DFT results

Compound & Symmetry & Case & Method & Remark & Result \\
\hline
Ni(NH3)2C2O4 & C2/c & - & the RPA on the spins' coupling (on r²SCAN+U's orbitals) & - & lead of parallel spins by the RPA -7 meV per magnetic atom \\
Al$_{12}$Fe & Im$\bar{3}$ & - & r²SCAN & - & net magnetic moment 0.0 μB/atom \\
CuPd$_{4}$Fe$_{3}$ & P4/mmm & - & r²SCAN & - & volume 14 Å³/atom \\
AlCdSbTe & Pmm2 & - & r²SCAN & - & volume 32 Å³/atom \\
HgNa$_{2}$Te$_{2}$ & Ibam & - & r²SCAN+rVV10 & - & density 5.47 g/cm³; energy above competing phases 16 meV/atom; cohesive energy 2.31 eV/atom \\
PbTh$_{2}$C$_{2}$ & C2/c & - & r²SCAN & - & volume 22 Å³/atom \\
thortveitite-type scandium digermanate & - & - & r²SCAN & - & formation energy -2.8 eV/atom \\
digallium pentatelluride & I4/m & - & r²SCAN+rVV10 & - & formation energy -0.3 eV/atom \\
Cs3AgF6 & I4/mmm & - & r²SCAN & - & formation energy -2.3 eV/atom \\
SnLa$_{2}$Se & R$\bar{3}$m & - & HSE06 & - & theoretical band gap 0.0 eV \\
RuMnLa$_{3}$S$_{7}$ & P2$_{1}$ & - & r²SCAN & - & density 4.88 g/cm³; energy above competing phases 163 meV/atom; cohesive energy 5.23 eV/atom \\
Mo$_{2}$Nb$_{6}$Hf & C2/m & (10$\bar{1}$)-oriented surface & r²SCAN & - & work function 4.2 eV \\
Sn$_{2}$Rh$_{2}$Sc & Pmmn & - & r²SCAN & - & formation energy -0.8 eV/atom \\
C15b Ni$_{4}$MgCa & - & (110)-oriented surface & r²SCAN & - & work function 3.5 eV \\
AlZnON & Pca2$_{1}$ & - & AFQMC on the volume (with the RPA's size correction) & - & volume by AFQMC 11.13 Å³ per atom; correction by AFQMC to the volume 1.1 %; bulk modulus by AFQMC 185.9 GPa \\
barium thiocyanate & C2/c & - & r²SCAN & - & shear modulus 10 GPa; Young's modulus 25 GPa \\
LiLa2NbO6 & P21/c & - & HSE06 & - & Young's modulus in HSE06 142 GPa; shear modulus 56 GPa; bulk modulus 102.9 GPa; shear modulus of the softest plane and direction 32.5 GPa \\
MgPdAu4 & C2/m & - & the RPA on formation and cohesion (on r²SCAN's orbitals) & - & cohesive energy by the RPA 3.34 eV per atom; formation energy by the RPA -0.32 eV per atom \\
SrAg3Sb2 & C2/m & - & derived from r²SCAN and from the RPA on the volume (on r²SCAN's orbitals) & - & shrinkage by the RPA 3.1 % \\
Cd$_{2}$Mg$_{2}$Te$_{3}$Se & C2 & - & a photovoltaic cell's simulation (drift-diffusion, with HSE06's gap and AMSET on r²SCAN's bands) & - & cell efficiency under the laser at 638 nm 0.00 % \\
Ga$_{2}$InLa$_{2}$ & P4/mbm & - & r²SCAN & - & net magnetic moment 0.0 μB/atom \\
Fe3Co4Al & P4/mmm & (001) surface & r²SCAN & - & surface energy 2.8 J/m2 \\
CoFeLa & Imma & - & r²SCAN & - & net magnetic moment 1.0 μB/atom \\
Zn$_{5}$Ni$_{4}$La$_{2}$ & Fmmm & (011)-oriented surface, no spin & r²SCAN & perhaps lowered by a distortion & surface energy 1.2 J/m2 \\
Na$_{2}$LiMgCO$_{7}$P & P2$_{1}$/m & - & r²SCAN+U & - & volume 11 Å³/atom \\
Ba5Bi2Te2S6 & P-3m1 & - & r²SCAN+rVV10 & - & bulk modulus 39 GPa \\
MnLi$_{2}$GeO$_{4}$ & Pmn2$_{1}$ & - & r²SCAN+U & - & net magnetic moment 0.0 μB/atom \\
RbGe3As3 & Pnma & - & r²SCAN+rVV10 & - & theoretical band gap 1.0 eV \\
GaMgAgSe$_{3}$ & Cm & (51$\bar{2}$)-oriented surface & r²SCAN+rVV10 & - & surface energy 0.5 J/m2 \\
Rh$_{3}$Ti & Pm$\bar{3}$m & - & r²SCAN & - & net magnetic moment 0.0 μB/atom \\
WMg$_{3}$N$_{4}$ & Pmn2$_{1}$ & - & AFQMC on the volume (with the RPA's size correction) & - & bulk modulus by AFQMC 116.9 GPa; volume by AFQMC 12.91 Å³ per atom; correction by AFQMC to the volume 0.5 % \\
LuNi5 & P6/mmm & - & r²SCAN & - & shear modulus 84 GPa; Young's modulus 217 GPa \\